First-principles data

1. GdNiSn in Pnma: DFT (r2SCAN) stiffness coefficient c$_{11}$ 147 GPa, stiffness coefficient c$_{12}$ 45.1 GPa, stiffness coefficient c$_{13}$ 64.6 GPa, stiffness coefficient c$_{22}$ 150 GPa, stiffness coefficient c$_{23}$ 91.3 GPa, stiffness coefficient c$_{33}$ 138 GPa
2. monoclinic B$_3$Li$_3$O$_9$Pr$_2$ in P2$_1$/c: DFT (r2SCAN) stiffness coefficient c$_{44}$ 42.6 GPa, stiffness coefficient c$_{55}$ 38.5 GPa, stiffness coefficient c$_{66}$ 52.0 GPa, stiffness coefficient c$_{15}$ -0.7 GPa, stiffness coefficient c$_{25}$ -3.4 GPa, stiffness coefficient c$_{35}$ 0.1 GPa
3. triclinic Ba$_2$F$_8$Ga in P-1: DFT (r2SCAN) stiffness coefficient c$_{11}$ 75.7 GPa, stiffness coefficient c$_{12}$ 41.8 GPa, stiffness coefficient c$_{13}$ 43.5 GPa, stiffness coefficient c$_{22}$ 83.9 GPa, stiffness coefficient c$_{23}$ 42.8 GPa, stiffness coefficient c$_{33}$ 67.4 GPa
4. SrMg7Al5 in Imm2: DFT (r2SCAN) stiffness coefficient c$_{44}$ 28.0 GPa, stiffness coefficient c$_{55}$ 31.3 GPa, stiffness coefficient c$_{66}$ 28.3 GPa